Simulation summary

| formula | case | method | remark | result |
|---|---|---|---|---|
| amorphous Ga-Zn oxide (Ga:Zn = 1:5) | H atom (neighbours Zn at 1.68 Å (which has 3 O), Zn at 1.70 Å (3 O); nearest O at 2.52 and 2.62 Å) at an O vacancy with one H 3.4 Å away (charge 0; as H on metal; the missing O was bonded to 1 Ga and 3 Zn; the metals nearest to the vacant site are Ga at 1.6 Å, Zn at 1.9 Å, Zn at 2.4 Å, Zn at 2.5 Å and Zn at 3.3 Å) | r2SCAN meta-GGA | not checked against measurements; a learned potential made the glass; the structure isn't a minimum in HSE06; this form is never the stable one in HSE06 | A_iso(¹H) 5.4 MHz; principal ¹H hyperfine coupling constant of least magnitude 4.3 MHz; middle eigenvalue of the ¹H hyperfine matrix (ordered by magnitude) 4.6 MHz; principal value of A(¹H) with the largest magnitude 7.3 MHz |
| low-density a-InGaZnO4 model with ρ = 4.75 g·cm⁻³ | H that isn't a hydroxyl's at an O vacancy holding one H (charge 0; with one electron trapped on metals) | HSE06 on r2SCAN geometries | not checked against measurements; a learned potential made the glass; such forms are almost never the stable ones; some sites may ionize in a larger cell; some sites have a separate and much higher structure than the next lower charge's | average isotropic ¹H hyperfine coupling constant over 25 sites 33 MHz; A_iso(¹H) (min. of 25 sites) 2.0 MHz; maximum ¹H Fermi contact term among 25 sites 172 MHz; 1σ width of the distribution of ¹H isotropic hyperfine couplings over 25 sites 46 MHz; mean isotropic hyperfine coupling constant of ¹H over the 5 sites bonded to 2 In 59 MHz |
| amorphous In-Ga-Zn oxide (In:Ga:Zn = 1:3:6) | H atom (neighbours Ga at 1.64 Å (which has 4 O), Zn at 1.78 Å (4 O); nearest O at 2.44 and 2.47 Å) at an O vacancy holding one H (charge 0; as H on metal; the missing O was bonded to 1 Ga and 3 Zn; nearest metals Zn at 1.5 Å, Ga at 2.0 Å, Zn at 2.5 Å, Ga at 3.1 Å and Zn at 3.1 Å) | HSE06 on r2SCAN geometries | not checked against measurements; a learned potential made the glass; this form is never the stable one in HSE06 | A_iso(¹H) 12.7 MHz; principal ¹H hyperfine coupling constant of least magnitude 11.0 MHz; middle eigenvalue of the ¹H hyperfine matrix (ordered by magnitude) 11.6 MHz; principal value of A(¹H) with the largest magnitude 15.4 MHz |
| a-In-Ga-O (cation ratio In:Ga = 1:5) | H atom (neighbours Ga at 1.51 Å (which has 3 O), In at 2.17 Å (6 O); nearest O at 2.13 and 2.40 Å) at an O vacancy with one H 3.3 Å away (charge 0; as H on metal; the missing O was bonded to 3 Ga; the metals nearest to the vacant site are Ga at 1.4 Å, Ga at 1.8 Å, Ga at 2.2 Å, Ga at 3.2 Å and Ga at 3.6 Å) | LAK on r2SCAN geometries | not checked against measurements; a learned potential made the glass; this form is never the stable one in HSE06 | A_iso(¹H) 6.3 MHz; principal ¹H hyperfine coupling constant of least magnitude 4.9 MHz; middle eigenvalue of the ¹H hyperfine matrix (ordered by magnitude) 5.6 MHz; principal value of A(¹H) with the largest magnitude 8.5 MHz |
| amorphous Ga-Zn oxide (Ga:Zn = 5:1) | H atom (neighbours Ga at 1.65 Å (which has 4 O), Ga at 1.95 Å (3 O); nearest O at 2.55 and 2.58 Å) at an O vacancy holding one H (charge 0; as H on metal; the missing O was bonded to 3 Ga; nearest metals Ga at 1.8 Å, Ga at 1.9 Å, Ga at 2.5 Å, Ga at 3.0 Å and Zn at 3.0 Å) | r2SCAN meta-GGA | not checked against measurements; a learned potential made the glass; this form is never the stable one in HSE06 | A_iso(¹H) 65.6 MHz; principal ¹H hyperfine coupling constant of least magnitude 57.6 MHz; middle eigenvalue of the ¹H hyperfine matrix (ordered by magnitude) 59.2 MHz; principal value of A(¹H) with the largest magnitude 80.0 MHz |